Q: What does r2SCAN meta-GGA give for a (001) slab of NbW (space group P4/nmm) (12.9 Å thick layer)?
A: The density of states within about 0.2 eV of the Fermi level is 1.094 states/eV per atom.

Q: What does r2SCAN+D3(BJ) give for a nanosheet of InGaSe3 (space group C2/m) (thickness of 2 layers)?
A: The theoretical band gap is 1.30 eV.

Q: What does r2SCAN meta-GGA give for an As_Po center (site 2 of 2) in Cs3PoSe (space group P-6) (1 in every 6 substituted)?
A: The substitution energy is 2.66 eV.

Q: What does r2SCAN meta-GGA give for a neutral V_Mg center (next to 12 Mg) in Mg14NbBi (space group P-6m2) (calculated in a cell of 48 atoms)?
A: The mean outward shift of the defect site's first shell of neighbours is -0.027 Å and the largest shift of a host atom is 0.064 Å.

Task: estimate the HSE12s result for a nanosheet of TaPtS2Se2 (space group Cm) (thickness of 3 layers) (remark: doubtful).
Answer: work function 4.76 eV

Task: estimate the r2SCAN meta-GGA result for Sr3Mg2As4 (space group C2/m).
Answer: mean distance from Sr to its 6 nearest neighbours 3.254 Å

Q: What does HSE06 hybrid DFT give for KInO2 (space group R-3m)?
A: The theoretical widest gap near the Fermi level is 3.728 eV and the theoretical gap between filled and empty levels is 3.728 eV.

Task: estimate the r2SCAN meta-GGA result for a Pb_Al center in Rh2O3(II)-type aluminum oxide (1 in every 16 substituted) (remark: doubtful: differences from other cells or methods may come from unequal k-meshes, smearings or other settings).
Answer: largest spin moment on one atom 0.216 μB

Q: What does rVV10 give for HfTaTe (space group P4/nmm) (remark: doubtful)?
A: The density of states within about 0.4 eV of the Fermi level is 0.659 states/eV per atom.

Q: What does r2SCAN meta-GGA give for IrCo2 (space group P-6m2) (remark: not the ground state; doubtful)?
A: The lowest optical phonon at the zone centre (negative if imaginary) is 58.36 cm⁻¹.

Task: estimate the GGA-PBEsol result for a (101) slab of Pt5PdCu4 (space group P4/mmm) (10.8 Å thick layer).
Answer: theoretical band gap 0.00 eV

Task: estimate the r2SCAN meta-GGA result for a Fe_Mo center (next to 8 Mo) in W3Mo5 (space group Im-3m) (1 in every 20 substituted).
Answer: lattice constant a 6.304 Å, mean distance from the doped site to its 8 nearest neighbours 2.731 Å and change in volume per atom -0.540 %